Calculated properties

## luzonite Ga3AlAs4 in P-43m, -1.2% biaxial strain in the (001) plane
RPBE+D4 results
mean electron effective mass: 0.08 m_e

## ScZnAuC2 in P-4m2
WC results
density of states within about 0.2 eV of the Fermi level: 0.672 states/eV per atom

## ZrSnTe4 in P-4m2
PBEsol results
volume: 30.7 Å³/atom

## rhombohedral BiFeO3 in R3c, +1% biaxial strain in the (0001) plane
PBEsol results
largest spin moment on one atom: 3.643 μB
expt.: unstrained BiFeO3 (perovskite, R3c): ordered moment = 3.7 μB (for Fe, neutron diffraction)

## Sr4CoPd4P5 in Cmcm
PBE results
formation energy: -0.89 eV/atom

## La2WMoN6 in Pmm2
PBE results
lattice constant a: 3.893 Å
lattice constant b: 7.789 Å
lattice constant c: 4.586 Å
density: 7.661 g/cm³
mean distance to the nearest neighbour: 2.019 Å
shortest distance from Mo to its first shell of neighbours: 1.772 Å

## Sr2TaPbO6 in P4/mmm, external pressure of 5 GPa
LDA results
density of states within about 0.2 eV of the Fermi level: 0.056 states/eV per atom

## hafnium(IV) telluride in P-3m1
PBE+D3(BJ) results
remark: without LO-TO splitting
highest zone-center phonon frequency: 185 cm-1

## Zr3Ta3Sb4 in Amm2
r2SCAN results
remark: doubtful: it includes the strain energy of another functional's geometry
formation energy: -0.20 eV/atom

## PbP, sheet
PBEsol results
ionization energy: 5.29 eV

## MgZnSn2O6 in R3, (11-20) plane strained biaxially by +2%
rigid-ion Morse (force field) results
energy relative to the unstrained cell: 6.856 meV/atom
mean in-plane stress, positive in tension: 4.579 GPa

## Ni3SeO6 in R3
LDA results
remark: not the ground state
net magnetic moment: 0.59 μB/atom